First-principles data

r²SCAN-D4/SMD//B3LYP-D4 with 12 explicit outer waters gives [Y(C6H5O2)(H2O)6]2+ = [Y(C6H4O2)(H2O)6]+ + H+ (aqueous) (ligand, in any protonation state: catecholate) (remark: the same calculation in ωB97M-V/SMD missed its lab check; the method's mean absolute error on like measurements is 2.6 log units) an acid dissociation constant (pKa) at 25 °C of 2.8.
r²SCAN on r²SCAN+rVV10 geometries gives a surface Al atom (bonded to 3 O, and to C and Co of the adsorbate; 0.5 Å above the adsorbate-free surface's top heavy atom) beside intact adsorbed dicobalt hexacarbonyl tert-butylacetylene on bare (0001) surface of α-Al2O3 (surface concentration Γ = 0.73 nm⁻²) (remark: a bond of the surface opens) a ground-state Bader charge of Al of 2.46 e and a QTAIM charge of Al in the presence of the core hole, including the hole's charge of 2.76 e.